{"formula": "Ti6Co2NiPd3", "sg": "Cmmm, no. 65", "xc": "optB86b-vdW", "remark": "doubtful: it includes the strain energy of another functional's geometry", "Ti2CoPd–Ti2NiPd mixing energy (P4/mmm endmembers as reference) [meV per atom]": 1.293}